Computed values

r2SCAN-D4//ωB97X-D3(BJ) gives the gas-phase dissociation Sn(NHMe)(NEtMe) → Sn(NHMe) + NEtMe (remark: not checked against measurements) a dissociation energy at 0 K of 2.43 eV.
r2SCAN-D4//ωB97X-D3(BJ) gives the reaction InH2Cl(g) → InHCl(g) + H(g) (remark: not checked against measurements) a dissociation energy at 0 K of 2.79 eV.
r2SCAN-D4//ωB97X-D3(BJ) gives the reaction IrO(g) → Ir(g) + O(g) (remark: not checked against measurements; includes a large, rough spin-orbit shift; a ground state's spin is unsure) a dissociation energy at 0 K of 4.94 eV.
ωB97M-V//ωB97X-D3(BJ) gives the gas-phase dissociation Zr(NMe2)(OH)2 → Zr(OH)2 + NMe2 (remark: not checked against measurements; a ground state's spin is unsure) a dissociation energy at 0 K of 4.04 eV.
ωB97M-V//ωB97X-D3(BJ) gives the gas-phase dissociation 1,3-C4H6 → C2H3 + C2H3 (parent molecule: 1,3-butadiene) (remark: not checked against measurements) a dissociation energy at 0 K of 4.93 eV.
r2SCAN-D4//ωB97X-D3(BJ) predicts that the gas-phase dissociation Te(NCO)2 → Te(NCO) + NCO (remark: not checked against measurements) has a dissociation energy at 0 K of 2.40 eV.
ωB97M-V//ωB97X-D3(BJ) gives the In(OH)2 + OH dissociation channel of the isolated In(OH)3 molecule (remark: not checked against measurements) a dissociation energy at 0 K of 3.52 eV.
PBE0-D3(BJ)//ωB97X-D3(BJ) predicts that the gas-phase dissociation GaClI2 → GaI2 + Cl (remark: not checked against measurements) has a dissociation energy at 0 K of 3.91 eV.
PBE0-D3(BJ)//ωB97X-D3(BJ) predicts that the reaction HfCl3(NSi2H6)(g) → HfCl2(NSi2H6)(g) + Cl(g) (remark: not checked against measurements) has a dissociation energy at 0 K of 5.23 eV.
B2GP-PLYP-D3(BJ)//ωB97X-D3(BJ) gives the gas-phase dissociation SiF3(dmp) → SiF2(dmp) + F (dmp: 3-dimethylaminopropyl) (remark: not checked against measurements) a dissociation energy at 0 K of 6.80 eV.
CCSD(T)//ωB97X-D3(BJ) predicts that the gas-phase dissociation HCOOMe → OCH3 + HCO (parent molecule: methyl formate) (remark: not checked against measurements) has a dissociation energy at 0 K of 4.25 eV.
PBE0-D3(BJ)//ωB97X-D3(BJ) gives the gas-phase dissociation CF3CH=CF2 → CF3CHCF + F (parent molecule: 1,1,3,3,3-pentafluoropropene) (remark: not checked against measurements) a dissociation energy at 0 K of 5.40 eV.
r2SCAN-D4//ωB97X-D3(BJ) predicts that the SiH2 + NH2 dissociation channel of the isolated SiH2(NH2) molecule (remark: not checked against measurements) has a dissociation energy at 0 K of 3.64 eV.
B2GP-PLYP-D3(BJ)//ωB97X-D3(BJ) predicts that the gas-phase dissociation ZnCl2(PMe3) → ZnCl2 + PMe3 (remark: not checked against measurements) has a dissociation energy at 0 K of 1.11 eV.
r2SCAN-D4//ωB97X-D3(BJ) gives the reaction SrO(g) → Sr(g) + O(g) (remark: not checked against measurements) a dissociation energy at 0 K of 4.78 eV.
B2GP-PLYP-D3(BJ)//ωB97X-D3(BJ) predicts that the reaction IrO2H2(g) → IrO2H(g) + H(g) (remark: not checked against measurements) has a dissociation energy at 0 K of 1.58 eV.
ωB97M-V//ωB97X-D3(BJ) gives the GeH2 + SiH3 dissociation channel of the isolated GeH2(SiH3) molecule (remark: not checked against measurements) a dissociation energy at 0 K of 2.02 eV.
PBE0-D3(BJ)//ωB97X-D3(BJ) gives the gas-phase dissociation SeH(OMe) → Se(OMe) + H (remark: not checked against measurements) a dissociation energy at 0 K of 2.87 eV.
PBE0-D3(BJ)//ωB97X-D3(BJ) gives the reaction InBr2I(g) → InBrI(g) + Br(g) (remark: not checked against measurements) a dissociation energy at 0 K of 3.09 eV.
r2SCAN-D4//ωB97X-D3(BJ) gives the reaction MoCl3(NH2)(g) → MoCl2(NH2)(g) + Cl(g) (remark: not checked against measurements) a dissociation energy at 0 K of 3.58 eV.
ωB97M-V//ωB97X-D3(BJ) predicts that the gas-phase dissociation RuCpEt(CO)2 → RuCpEt(CO) + CO (remark: not checked against measurements) has a dissociation energy at 0 K of 1.37 eV.
B2GP-PLYP-D3(BJ)//ωB97X-D3(BJ) gives the gas-phase dissociation SnMe3(GeH3) → SnMe2(GeH3) + CH3 (remark: not checked against measurements) a dissociation energy at 0 K of 2.85 eV.
B2GP-PLYP-D3(BJ)//ωB97X-D3(BJ) gives the gas-phase dissociation AlCl3(NCMe) → AlCl2(NCMe) + Cl (NCMe: acetonitrile) (remark: not checked against measurements) a dissociation energy at 0 K of 5.29 eV.
PBE0-D3(BJ)//ωB97X-D3(BJ) gives the gas-phase dissociation PhCN → Ph + CN (parent molecule: benzonitrile) (remark: not checked against measurements) a dissociation energy at 0 K of 5.89 eV.
r2SCAN-D4//ωB97X-D3(BJ) predicts that the gas-phase dissociation SO2Cl → SOCl + O (remark: not checked against measurements) has a dissociation energy at 0 K of 3.84 eV.
B2GP-PLYP-D3(BJ)//ωB97X-D3(BJ) predicts that the gas-phase dissociation ScCl3(NHMe2) → ScCl3 + HNMe2 (remark: not checked against measurements) has a dissociation energy at 0 K of 1.91 eV.
B2GP-PLYP-D3(BJ)//ωB97X-D3(BJ) predicts that the reaction AsFBr2(g) → AsBr2(g) + F(g) (remark: not checked against measurements) has a dissociation energy at 0 K of 4.37 eV.
CCSD(T)//ωB97X-D3(BJ) predicts that the gas-phase dissociation RuMeF2 → RuMeF + F (remark: not checked against measurements) has a dissociation energy at 0 K of 4.68 eV.
ωB97M-V//ωB97X-D3(BJ) predicts that the reaction WH2Cl3(g) → WH2Cl2(g) + Cl(g) (remark: not checked against measurements; a structure keeps a stray imaginary mode) has a dissociation energy at 0 K of 3.48 eV.
CCSD(T)//ωB97X-D3(BJ) gives the gas-phase dissociation nPrNH2 → C2H5 + CH2NH2 (parent molecule: propylamine) (remark: not checked against measurements) a dissociation energy at 0 K of 3.45 eV.
B2GP-PLYP-D3(BJ)//ωB97X-D3(BJ) gives the gas-phase dissociation ZrCl2(NEt2) → ZrCl(NEt2) + Cl (remark: not checked against measurements; a ground state's spin is unsure) a dissociation energy at 0 K of 5.46 eV.
PBE0-D3(BJ)//ωB97X-D3(BJ) gives the reaction TiHF(g) → TiH(g) + F(g) (remark: not checked against measurements) a dissociation energy at 0 K of 6.16 eV.